Bi4 Rh7 S4 (#12) / r2SCAN / average Bader volume of Rh 16.9 Å³ / average Bader volume of Bi 24.2 Å³ / average Bader volume of S 18.3 Å³
L10 FeAu / r2SCAN / average Bader volume of Fe 11.3 Å³ / average Bader volume of Au 18.8 Å³
Al1 Ca4 Ge3 (#25) / r2SCAN / average Bader volume of Ca 15.6 Å³ / average Bader volume of Al 31.1 Å³ / average Bader volume of Ge 36.9 Å³
C12H42Cl14N6Pb (P-1) / r2SCAN+rVV10 / average Bader volume of N 12.4 Å³ / average Bader volume of H 4.6 Å³ / average Bader volume of Pb 23.5 Å³ / average Bader volume of C 8.3 Å³ / average Bader volume of Cl 31.7 Å³
CePu4Co3 (P4/mbm) / r2SCAN / average Bader volume of Ce 20.2 Å³ / average Bader volume of Pu 21.9 Å³ / average Bader volume of Co 18.0 Å³
Al2 La1 Pd1 Pt2 (#164) / r2SCAN / average Bader volume of La 21.6 Å³ / average Bader volume of Pd 18.4 Å³ / average Bader volume of Pt 29.6 Å³ / average Bader volume of Al 6.7 Å³
C30H36Br2N2O4 (#2) / r2SCAN+rVV10 / average Bader volume of C 8.3 Å³ / average Bader volume of H 6.9 Å³ / average Bader volume of O 16.2 Å³ / average Bader volume of N 11.1 Å³ / average Bader volume of Br 33.9 Å³
Ir3 V2 W1 (#123) / r2SCAN / average Bader volume of V 9.2 Å³ / average Bader volume of W 12.9 Å³ / average Bader volume of Ir 17.7 Å³
CsCl-type ZrRu / r2SCAN / average Bader volume of Zr 13.0 Å³ / average Bader volume of Ru 21.6 Å³
Ag5AlCl8 (I-4m2) / r2SCAN+rVV10 / average Bader volume of Ag 22.7 Å³ / average Bader volume of Al 4.6 Å³ / average Bader volume of Cl 31.3 Å³
Ti2VSn (Ama2) / r2SCAN / average Bader volume of Ti 13.3 Å³ / average Bader volume of V 16.0 Å³ / average Bader volume of Sn 26.8 Å³
La2 Pd5 Zn4 (#69) / r2SCAN / average Bader volume of La 22.7 Å³ / average Bader volume of Pd 20.8 Å³ / average Bader volume of Zn 14.8 Å³
Ca2 Mo3 O8 (#2) / r2SCAN+U / average Bader volume of Ca 12.7 Å³ / average Bader volume of Mo 11.0 Å³ / average Bader volume of O 14.5 Å³
Ag3 Hg2 In3 Te8 (#81) / r2SCAN+rVV10 / average Bader volume of Ag 25.5 Å³ / average Bader volume of Hg 29.8 Å³ / average Bader volume of In 24.9 Å³ / average Bader volume of Te 41.2 Å³
Zr4MnCu3 (P4/mmm) / r2SCAN / average Bader volume of Zr 16.2 Å³ / average Bader volume of Mn 20.0 Å³ / average Bader volume of Cu 19.0 Å³
Co1 O8 V3 (#45) / r2SCAN+U / average Bader volume of Co 9.1 Å³ / average Bader volume of V 7.3 Å³ / average Bader volume of O 14.4 Å³
ordered Mg0.5Cd0.5S (#12) / r2SCAN / average Bader volume of Mg 6.2 Å³ / average Bader volume of Cd 19.0 Å³ / average Bader volume of S 32.8 Å³
In2 Mg1 O6 Ti1 (#146) / r2SCAN / average Bader volume of Mg 4.7 Å³ / average Bader volume of In 11.9 Å³ / average Bader volume of Ti 6.9 Å³ / average Bader volume of O 13.1 Å³
Ag2 F7 Fe1 Mg1 (#74) / r2SCAN+U / average Bader volume of Ag 19.5 Å³ / average Bader volume of Mg 4.4 Å³ / average Bader volume of Fe 7.2 Å³ / average Bader volume of F 13.5 Å³
Ce3 S8 Tl4 Y1 (#166) / r2SCAN+rVV10 / average Bader volume of Tl 30.6 Å³ / average Bader volume of Ce 20.3 Å³ / average Bader volume of Y 14.9 Å³ / average Bader volume of S 30.3 Å³
Bi2 I1 O4 Pr1 (#123) / r2SCAN / average Bader volume of Pr 16.5 Å³ / average Bader volume of Bi 20.9 Å³ / average Bader volume of O 14.1 Å³ / average Bader volume of I 41.2 Å³
Co2 Mg1 Ti2 (#127) / r2SCAN / average Bader volume of Mg 6.4 Å³ / average Bader volume of Ti 11.1 Å³ / average Bader volume of Co 21.7 Å³
lead bismuth niobate (#139) / r2SCAN / average Bader volume of Pb 18.5 Å³ / average Bader volume of Bi 18.9 Å³ / average Bader volume of Nb 8.8 Å³ / average Bader volume of O 12.8 Å³
BiInTa2O8 (P-1) / r2SCAN / average Bader volume of Bi 17.1 Å³ / average Bader volume of In 11.8 Å³ / average Bader volume of Ta 9.2 Å³ / average Bader volume of O 13.2 Å³